Simulation summary

Dissolved Sb in RuTi (space group Pm-3m) (rich limits set by the pure elements or spontaneous vacancies, ignoring other compounds) was studied in PBEsol on r2SCAN geometries (remark: the same calculation in r2SCAN missed its lab check), where its Ru-rich equilibrium activation enthalpy of diffusion via V_Ti, with its most stable site as the zero of energy equals 4.67 eV and its Q (V_Ti mechanism, equilibrium, Ti-rich, from the most stable site) equals 6.72 eV. Dissolved Sc in TiSi2 (space group Fddd) (rich limits set by the pure elements or spontaneous vacancies, ignoring other compounds) was studied in optB86b-vdW on r2SCAN geometries (remark: the same calculation in r2SCAN missed its lab check; this route is in doubt), where its Q (V_Ti mechanism, equilibrium, Ti-rich, from the most stable site) equals 8.14 eV and its Si-rich equilibrium activation enthalpy of diffusion via V_Ti, with its most stable site as the zero of energy equals 5.99 eV. Within DFT (r2SCAN), solute Na atoms in cubic TiC (space group Fm-3m, no. 225) (rich limits from the elemental reference phases or the onset of spontaneous vacancy formation, neglecting secondary compound phases) (remark: this method missed its lab check; this route is in doubt) is found to have a Q (V_Ti mechanism, equilibrium, Ti-rich, from the most stable site) of 7.54 eV and a C-rich equilibrium activation enthalpy of diffusion via V_Ti, with its most stable site as the zero of energy of 6.74 eV.